Computed values

When Hg3CdS4 in Pmn21 is calculated with r2SCAN+rVV10, the shear modulus G is 13.9 GPa, the modulus of elasticity in tension is 38.7 GPa, the Poisson's ratio σ is 0.40, the density is 6.87 g cm⁻³, the bulk modulus −V(∂P/∂V) is 61.8 GPa and the universal elastic anisotropy index is 0.29.